First-principles data

## ordered In₀.₅Al₀.₅N (space group I4̄2d, no. 122)
HSE06@PBE results
calculated smallest direct gap: 2.363 eV
lab value: In0.5Al0.5N (alloy, wurtzite, P63mc): optical gap 2.56 eV (film, sputtered on sapphire, degenerate n-type 10^20-10^21 cm-3, Burstein-Moss shifted)